r²SCAN+rVV10 gives Au3Ba2CuSb4 (P-4m2, No. 115) an interband ε2 (0.5 eV) of 41, an interband ε2 (0.75 eV) of 23, an interband ε2 (1 eV) of 16, an interband ε2 (1.25 eV) of 8.5, an interband ε2 (1.5 eV) of 8.3 and an interband ε2 (2 eV) of 15.
r2SCAN meta-GGA predicts that InNiRuZr (F-43m, No. 216) has an interband ε2 (3 eV) of 14 and an interband ε2 (5 eV) of 9.1.
r²SCAN+rVV10 gives La3PSe2 (Immm, No. 71) an interband ε2 (0.5 eV) of 18, an interband ε2 (0.75 eV) of 4.8, an interband ε2 (1 eV) of 1.7, an interband ε2 (1.25 eV) of 0.99, an interband ε2 (1.5 eV) of 0.77 and an interband ε2 (2 eV) of 1.2.
r2SCAN meta-GGA gives Cr4NbSc (F-43m, No. 216) an interband ε2 (0.5 eV) of 62, an interband ε2 (0.75 eV) of 54, an interband ε2 (1 eV) of 52, an interband ε2 (1.25 eV) of 48, an interband ε2 (1.5 eV) of 38 and an interband ε2 (2 eV) of 33.
r2SCAN meta-GGA predicts that Mg4In2Ga5 (P2/m) has an interband ε2 (3 eV) of 8.7 and an interband ε2 (5 eV) of 2.3.
r2SCAN meta-GGA gives ErPdSi (Pmmn, No. 59) an interband ε2 (3 eV) of 12 and an interband ε2 (5 eV) of 9.1.
r2SCAN meta-GGA gives Ba4IrAg2 (C2/m) an interband ε2 (3 eV) of 8.4 and an interband ε2 (5 eV) of 2.4.
r2SCAN meta-GGA gives AgCa2Ga3 (Cm, No. 8) an interband ε2 (3 eV) of 12 and an interband ε2 (5 eV) of 4.8.
r2SCAN meta-GGA predicts that Ca3N2Sn2 (I4/mmm, No. 139) has an interband ε2 (3 eV) of 9.6 and an interband ε2 (5 eV) of 5.7.
r2SCAN meta-GGA gives CaIn7Pd2 (I4/mmm, No. 139) an interband ε2 (0.5 eV) of 74, an interband ε2 (0.75 eV) of 54, an interband ε2 (1 eV) of 46, an interband ε2 (1.25 eV) of 36, an interband ε2 (1.5 eV) of 36 and an interband ε2 (2 eV) of 22.
r2SCAN meta-GGA predicts that Ag5Mg6Sn (Immm, No. 71) has an interband ε2 (3 eV) of 6.0 and an interband ε2 (5 eV) of 2.2.
r2SCAN meta-GGA predicts that C2PSbZr4 (P-6m2, No. 187) has an interband ε2 (0.5 eV) of 60, an interband ε2 (0.75 eV) of 46, an interband ε2 (1 eV) of 40, an interband ε2 (1.25 eV) of 42, an interband ε2 (1.5 eV) of 23 and an interband ε2 (2 eV) of 16.
r2SCAN meta-GGA predicts that SrMgAu2Zn (I-4m2) has an interband ε2 (3 eV) of 4.3 and an interband ε2 (5 eV) of 4.6.
r2SCAN meta-GGA gives CoGa3Sc3Sn2 (P-62m, No. 189) an interband ε2 (3 eV) of 29 and an interband ε2 (5 eV) of 8.7.
r2SCAN meta-GGA predicts that BaNi5 (P6/mmm, No. 191) has an interband ε2 (0.5 eV) of 51, an interband ε2 (0.75 eV) of 33, an interband ε2 (1 eV) of 33, an interband ε2 (1.25 eV) of 35, an interband ε2 (1.5 eV) of 30 and an interband ε2 (2 eV) of 18.
r2SCAN meta-GGA gives AuCa2Sn2 (C2/m, No. 12) an interband ε2 (3 eV) of 14 and an interband ε2 (5 eV) of 5.9.
r2SCAN meta-GGA predicts that Mg2Rh4SnZr (P4/mmm, No. 123) has an interband ε2 (0.5 eV) of 38, an interband ε2 (0.75 eV) of 27, an interband ε2 (1 eV) of 27, an interband ε2 (1.25 eV) of 24, an interband ε2 (1.5 eV) of 23 and an interband ε2 (2 eV) of 21.
r2SCAN meta-GGA gives CuLaPb (P6_3/mmc, No. 194) an interband ε2 (0.5 eV) of 9.1, an interband ε2 (0.75 eV) of 12, an interband ε2 (1 eV) of 43, an interband ε2 (1.25 eV) of 35, an interband ε2 (1.5 eV) of 28 and an interband ε2 (2 eV) of 13.
r2SCAN meta-GGA predicts that N2ScZr (R-3m, No. 166) has an interband ε2 (0.5 eV) of 0.39, an interband ε2 (0.75 eV) of 1.4, an interband ε2 (1 eV) of 2.3, an interband ε2 (1.25 eV) of 1.6, an interband ε2 (1.5 eV) of 1.1 and an interband ε2 (2 eV) of 0.47.
r2SCAN meta-GGA predicts that Ti2Fe3Ge2 (R3m) has an interband ε2 (3 eV) of 20 and an interband ε2 (5 eV) of 11.
r2SCAN meta-GGA gives SrMgAgSi2 (I-4m2) an interband ε2 (3 eV) of 12 and an interband ε2 (5 eV) of 7.8.
r2SCAN meta-GGA gives PdPt5Cu4 (P4/mmm) an interband ε2 (0.5 eV) of 76, an interband ε2 (0.75 eV) of 50, an interband ε2 (1 eV) of 39, an interband ε2 (1.25 eV) of 32, an interband ε2 (1.5 eV) of 25 and an interband ε2 (2 eV) of 18.
r2SCAN meta-GGA gives GeSc2Si (P2_1/m, No. 11) an interband ε2 (3 eV) of 14 and an interband ε2 (5 eV) of 12.
r2SCAN meta-GGA gives Au3La3Mg2Sn (Amm2, No. 38) an interband ε2 (3 eV) of 10 and an interband ε2 (5 eV) of 6.9.